Computed values

Formula	Case	Method	Remark	q (stable for all EF in the bixbyite In2O3 gap) [e]
oxygen vacancy after Cl addition in the near-interface region of Al2O3 (amorphous) on In2O3(001) (bixbyite)	at a depth of 1.2 Å in amorphous Al2O3 from interface 1	HISS	one site in one model; shallow levels aren't counted	1